Calculated properties

## Pnma BaCu2Se2(101) on P63/mmc InSe(0001)
r2SCAN+rVV10 with HSE06 band edges results
valence offset (film less substrate): 1.02 eV
conduction offset (film less substrate): 1.58 eV

## monoclinic Te2O5(001)/InSe(0001) [P-6m2]
r2SCAN+rVV10 with HSE06 band edges results
valence offset (film less substrate): -2.36 eV
conduction offset (film less substrate): -0.14 eV

## F-43m SiGe(110) on I-42d ZnSiAs2(110)
r2SCAN+rVV10 results
remark: not checked against measurements
valence offset (film less substrate): 0.47 eV
conduction offset (film less substrate): -0.18 eV

## F-43m GaAs(100) on F-43m CuBr(100), fit 2
HSE06 results
remark: not checked against measurements
valence offset (film less substrate): -0.22 eV
lab value: the interface of GaAs with CuBr: valence band offset = 0.85 eV (GaAs's edge is the higher, photoemission)

## cubic SiGe(110)/tetragonal ZnSnP2(110)
r2SCAN+rVV10 results
remark: not checked against measurements
valence offset (film less substrate): 0.48 eV
conduction offset (film less substrate): -0.13 eV

## tetragonal ZnSnAs2(101)/tetragonal AgInSe2(101), lattice match 2
r2SCAN+rVV10 with dielectric-dependent hybrid r2SCAN band edges results
remark: this method missed its lab check
valence offset (film less substrate): 0.52 eV
conduction offset (film less substrate): 0.10 eV

## Cmc21 BaZnF4(110) on Pbca ZnAs(010)
r2SCAN+rVV10 with HSE06 band edges results
valence offset (film less substrate): -4.08 eV
conduction offset (film less substrate): 2.17 eV

## skutterudite IrSb3(110)/β-Mg2Si(110)
r2SCAN+rVV10 with HSE06 band edges results
valence offset (film less substrate): 0.30 eV
conduction offset (film less substrate): 0.46 eV

## P-4m2 Ga2AsP(001) [zincblende (100)] on I-42d ZnGeAs2(100), fit 3
r2SCAN+rVV10 results
remark: not checked against measurements
valence offset (film less substrate): -0.29 eV
conduction offset (film less substrate): 0.50 eV

## trigonal La2O3(0001)/rhombohedral BiI3(0001)
r2SCAN+rVV10 with HSE06 band edges results
remark: this method missed its lab check
valence offset (film less substrate): -0.12 eV
conduction offset (film less substrate): 3.36 eV

## I4mm Pb2ZrTiO6(110) [perovskite (100)] on Pbam Bi2Al4O9(001)
r2SCAN+rVV10 with HSE06 band edges results
valence offset (film less substrate): 0.70 eV
conduction offset (film less substrate): 0.00 eV

## tetragonal CdSnAs2(110)/rhombohedral Sb2TeSe2(0001)
r2SCAN+rVV10 with HSE06 band edges results
remark: this method missed its lab check
valence offset (film less substrate): 0.02 eV
conduction offset (film less substrate): -0.13 eV